GeTiO₃, Sb_Ge defect in a sheet, dopant: Sb, 16.7% / GGA-PBEsol / total magnetic moment per cell 1 μB / max. atomic spin moment m_s 0.115 μB
TaMo₃Se₅S₃, atomically thin sheet / GGA-PBE (remark: doubtful: it includes the strain energy of another functional's geometry) / formation energy -0.77 eV/atom
In₂Ga₂As₃Sb (R3m), Mg_In defect (next to 4 As), sublattice concentration 1/8 / PET-OMat-S (machine-learned potential) / substitutional energy -0.26 eV
In2AlGaAs3Sb (Pm) / PET-MAD-S 1.6 (machine-learned potential) / volume per atom 27.0 Å3/atom
RuCuAl12 (Amm2), Zn substituting for Al (next to 9 Al and 2 Ru), 1 in 48 / GGA-PBEsol / D(E) averaged from about 0.4 eV below to about 0.4 eV above E_F 0.401 states/eV per atom
Ti2Co4AgAl (Cmmm), (100) surface, 6.0 Å film / GGA-PBE / D(E) averaged from about 0.2 eV below to about 0.2 eV above E_F 0.650 states/eV per atom
B2PSb (P3m1) / HSE / calculated E_gap 0.98 eV
ZrTiO₄ (Pmc2₁), (1 1 0) face, 7.1-Å-thick slab / GGA-PBE / E_vac − E_CBM 4.06 eV
Sc₃P₂ (P4/m), As_P defect (8-fold site), dopant: As, 12.5% / GGA-PBEsol / D(E) averaged from about 0.4 eV below to about 0.4 eV above E_F 0.838 states/eV per atom
AlNbAs₂Br₂ (Pm) / HSE06@PBE / calculated E_g^dir 1.153 eV
tetragonal LiInO₂, (1 1 0) face, 9.2-Å-thick slab / GGA-PBEsol / surface energy γ 1.47 J m⁻²
B₃Al₂As₅ (C2), (1 0 0) face, 8.2-Å-thick slab / HSE06@PBE / calculated E_g^dir 1.255 eV
TiMoSi₂ (Pmn2₁), neutral Mo_Ti defect, 32-atom supercell, referenced to the pure elements / r²SCAN (remark: doubtful: it includes the strain energy of another functional's geometry) / ΔE_f 1.08 eV
CeNi₂SiGe (I4mm) / PET-OMat-S (machine-learned potential) / bulk modulus B 121 GPa
ZrMoSe₂Te₂ (Cm), atomically thin sheet, 2-layer slab / PBE+D3(BJ) / nearest-neighbor distance averaged over all atoms 2.655 Å / thickness excluding van der Waals radii 11.19 Å / average interlayer spacing 7.097 Å
CsCl-type TiRu, neutral Ru_Ti defect, Ti-rich case, periodic cell with 32 atoms / PET-MAD-S 1.6 (machine-learned potential) / ΔE_f 4.22 eV
delta-TiCu (P4/mmm), neutral Ti_Cu defect, supercell of 32 atoms / r²SCAN / D(E) averaged from about 0.4 eV below to about 0.4 eV above E_F 1.168 states/eV per atom
Mo2TeSSe2, sheet / r²SCAN / E_vac − E_CBM 3.95 eV
ZrWC₂ (P6̄m2), (112̄0) face, 6.2-Å-thick slab / GGA-PBEsol / D(E) averaged from about 0.2 eV below to about 0.2 eV above E_F 0.572 states/eV per atom
SnGeSTe (R3m), P substituting for Te, 1 in 7 / GGA-PBEsol / substitutional energy 0.74 eV
BaZnPF (P4/nmm) / HSE06@PBE / calculated E_gap 1.18 eV
W₂C (Pbcn), (0 0 1) face, 7.8-Å-thick slab / AM05 / workfunction 3.44 eV; vs experimental value: W2C (phase not stated): work function = 4.58 eV (Richardson value, A = 190 A/cm2K2, thermionic emission)
Sn2GeSiO8 (P-1) / PBEsol+D3 / volume per atom 10.4 Å3/atom
3R-NbSe₂, atomically thin sheet, 4-layer slab / GGA-PBE / calculated E_gap 0.00 eV; vs experimental value: bulk NbSe2 (trigonal prismatic polymorph): band gap = 0 eV (a metal, no gap)